Calculated properties

## alpha-Hf2O(PO4)2 (C2/m), (20-1) surface, ending in O over O and P
r2SCAN results
γ_surf: 0.79 J m-2

## CuMg2InS4 (I-42m, No. 121), V_Cu defect
r²SCAN with HSE06 band edges results
remark: further charges may be stable
no-phonon line energy for electron trapping by the defect in charge state 0: 1.96 eV
Franck–Condon shift for electron capture at charge 0: 0.11 eV
photoluminescence peak energy for radiative recombination of a conduction-band electron with the defect in charge state 0: 1.85 eV
PL FWHM (300 K, electron capture, initial charge 0): 0.18 eV

## YBO2Se (Cmc21, No. 36), V_Y defect, growth conditions most conducive to defect formation
r²SCAN with HSE06 band edges results
defect formation energy of the +1 charge state for E_F at the valence band edge: 2.90 eV
defect formation energy of the 0 charge state for E_F at the valence band edge: 4.40 eV
defect formation energy of the -1 charge state for E_F at the valence band edge: 4.97 eV
defect formation energy of the -2 charge state for E_F at the valence band edge: 5.71 eV
defect formation energy of the -3 charge state for E_F at the valence band edge: 7.59 eV

## Mn2NbSe6(20-1) (C2/m, No. 12), 2 Se termination above Se
r²SCAN+rVV10 results
electron work function: 5.24 eV